cubic Cu4PtY (space group F-43m) was studied in r2SCAN, where its energy of formation equals -0.41 eV/atom.

tetragonal GaFe2O4 (space group P4122) (element: Fe) was studied in PBEsol+U+V (U and V by linear response), where its band gap by PBEsol+U+V equals 2.47 eV.

Ni7Cu (space group Fm-3m) (double counting: fixed, bands: pbesol, kelvin: 600) was studied in PBEsol+DMFT at 600 K with a fixed double counting, paramagnetic, where its paramagnet's gap by DMFT equals 0.0 eV, its mass enhancement by DMFT equals 2.00, its electronic heat capacity coefficient γ by DMFT, per formula unit equals 120.3 mJ/(mol K²), its paramagnet's largest lasting local moment along one axis by DMFT equals 0.30 μB and its largest instantaneous local moment along one axis by DMFT equals 1.03 μB.

Within r²SCAN+rVV10, monoclinic NiMg2P2 (space group C2/m) is found to have a net moment of 0.00 μB/atom.

LiPaUO6 (space group C2/m) was studied in r2SCAN, where its energy of formation equals -3.34 eV/atom.

Within r²SCAN+U, hexagonal MnCoBO5 (space group P63mc) is found to have an energy of formation of -1.65 eV/atom.

Within r²SCAN+rVV10, a (001) slab of orthorhombic BiCdNa2KO (space group Cmcm) is found to have a work function of 2.83 eV.

rhombohedral SnIn3Nb (space group R-3m) was studied in r²SCAN+rVV10, where its density equals 6.89 g/cm³, its energy above competing phases equals 5 meV/atom, its cohesive energy equals 3.74 eV/atom and its states at Fermi level equals 0.13 per eV per atom.